Calculated properties

We ran HSE06 on r²SCAN+rVV10 geometries on polar orthorhombic (Pca21) HfO2 with Y on 12.5% of the cation sites and F on 6.25% of the anion sites (stress-free, one quasi-random Hf28Y4O60F4 cell, uniform polarization reversal through the tetragonal structure) and found that its theoretical band gap (at the transition state) is 6.28 eV. When Hf0.75Zr0.25O2 (polar orthorhombic Pca2₁) doped with La on 12.5% of the cation sublattice and charge-balanced by vacancies on 3.12% of O sites (zero external stress, random alloy modelled by one Hf21Zr7La4O62 SQS) is calculated with DFT-HSE06 (remark: not checked against measurements; the polar phase is strongly distorted), the theoretical band gap (counting any defect levels) is 5.44 eV. When SrTiO3 in the perovskite structure with 6 Y and 6 Al substituting for Sr and Ti, respectively, per 8 f.u. (one quasi-random cell, stress-free, space group Pm) is calculated with DD-PBE0 on r²SCAN+rVV10 geometries (remark: not checked against measurements), the theoretical band gap is 4.96 eV. We ran DFT (LDA) on Zn-doped wurtzite Al0.67Sc0.33N with 6.25% cation substitution and compensating N vacancies on 2.08% of N sites (zero external stress, random alloy modelled by one Al29Sc16Zn3N47 SQS) (remark: the same calculation in HSE06 missed its lab check) and found that its theoretical band gap (counting any defect levels) is 1.59 eV.